Simulation summary

Boltzmann equation in r2SCAN predicts that TiCaO3 (#148) (temperature: 600) has a κl,avg at T = 600 K (r²SCAN) of 4.2 W/m-K.